Compound & Symmetry & Case & Theory & Remark & Surface energy [J/m2] \\
\hline
Fe3PtNi2 & P4/mmm & (110) surface, 7.3 Å film & DFT-r2SCAN & - & 2.3 \\
Pt$_5$NiCu$_4$ & P4/mmm & (110) surface, 3.8 Å thick film & DFT-HSE06 & doubtful: it includes the strain energy of another functional's geometry & 1.9 \\
Ga$_3$AlAs$_4$ & P3m1 & (11-20) surface, 4.0 Å thick film & DFT-r2SCAN & - & 0.6 \\
InNiSb & F-43m & (110) surface, 8.7 Å thick film & DFT (LDA) & - & 0.9 \\
WPd$_2$ & Immm & (100) surface, 5.5 Å thick film & DFT (LDA) & doubtful: it includes the strain energy of another functional's geometry & 2.7 \\
Y$_3$Au$_5$ & P-62m & (10-10) surface, 18.9 Å thick film & PET-OMat-S (machine-learned potential) & - & 1.1 \\
stannite Cu$_2$HgGeTe$_4$ & I-42m & (100) surface, 15.3 Å thick film & DFT (LDA) & doubtful: it includes the strain energy of another functional's geometry & 0.6 \\
RbK2H2F & I4/mmm & (110) surface, 8.4 Å film & DFT-PBEsol & - & 0.2 \\
LaSc$_2$Al$_2$ & P4/mbm & (100) surface, 17.0 Å thick film & GAM & doubtful: it includes the strain energy of another functional's geometry & 1.7 \\
IrCu$_3$ & P6$_3$/mmc & (10-10) surface, 9.0 Å thick film & r2SCAN+D3(BJ) & - & 2.0 \\
Hf$_2$RuAl$_3$ & P6$_3$/mmc & (10-10) surface, 9.0 Å thick film & SevenNet-0 (machine-learned potential) & - & 1.4 \\
Ir$_2$O$_2$F$_3$ & C2/c & (110) surface, 8.7 Å thick film & DFT-r2SCAN & - & 1.7 \\
La$_3$Zn$_2$Al & P4/mmm & (110) surface, 13.0 Å thick film & r2SCAN+SOC & - & 0.8 \\
ordered CdS$_{0.2}$Se$_{0.2}$Te$_{0.6}$(010) surface & Cm & 4.4 Å film & TM & doubtful: it includes the strain energy of another functional's geometry & 0.3 \\
RhInBi & F-43m & (110) surface, 20.5 Å thick film & DFT-HSE06 & doubtful: it includes the strain energy of another functional's geometry & 0.8 \\
Hf$_4$Ru$_5$Sn & P4/mmm & (110) surface, 9.1 Å thick film & MACE-MPA-0 (machine-learned potential) & - & 1.8 \\
SrCa$_2$Zn$_2$Ga$_2$ & R-3m & (11-20) surface, 9.0 Å thick film & PET-OMAD-S (machine-learned potential) & - & 0.8 \\
MoPtNi$_2$ & I-4m2 & (100) surface, 5.4 Å thick film & BEEF-vdW & doubtful: it includes the strain energy of another functional's geometry & 2.5 \\
PdAu3In3Sn3 & P3m1 & (11-20) surface, 8.9 Å film & HISS & doubtful: it includes the strain energy of another functional's geometry & 0.8 \\
BaPtGe3 & I4mm & (100) surface, 9.1 Å film & DFT-HSE06 & doubtful: it includes the strain energy of another functional's geometry & 0.8 \\
VPt$_4$ & I4/m & (110) surface, 13.0 Å thick film & DFT-r2SCAN & - & 2.3 \\
PtPdTe$_2$Se$_2$ & Pc & (010) surface, 13.0 Å thick film & DFT-PBEsol & - & 0.4 \\
InGa$_3$Al$_2$As$_6$ & C2 & (100) surface, 6.1 Å thick film & PET-OMat-S (machine-learned potential) & - & 0.6 \\
scheelite lithium yttrium tetrafluoride & - & (001) surface, 8.0 Å thick film & DFT-r2SCAN & - & 0.8 \\
La2GaAl5 & Amm2 & (010) surface, 16.5 Å film & rev-vdW-DF2 & doubtful: it includes the strain energy of another functional's geometry & 1.3 \\
CoPtNi3 & R3m & (11-20) surface, 6.4 Å film & PET-OMat-S (machine-learned potential) & - & 2.3 \\
TiVO$_4$ & Pmma & (110) surface, 7.9 Å thick film & DFT-HSE06 & doubtful: it includes the strain energy of another functional's geometry & 1.1 \\
CrTaC$_2$ & P4/mmm & (110) surface, 6.5 Å thick film & DFT-r2SCAN & doubtful: it includes the strain energy of another functional's geometry & 1.9 \\
Sc2CrH6 & Fm-3m & (111) surface, 7.5 Å film & PET-OMat-S+D3(BJ) (machine-learned potential) & - & 1.4 \\
In$_5$P$_3$Sb$_2$ & C2 & (100) surface, 14.5 Å thick film & r2SCAN+D3(BJ) & doubtful: it includes the strain energy of another functional's geometry & 0.9 \\
Ag2In2Sn & P4/mbm & (100) surface, 16.4 Å film & DFT-PBEsol & doubtful: the cells may differ in a second way, such as a distortion that only some of them made, so their differences needn't come from the stated change & 0.6 \\
NiAs-type magnesium selenide & - & (10-10) surface, 10.0 Å thick film & MACE-MPA-0+D3(BJ) (machine-learned potential) & - & 0.9 \\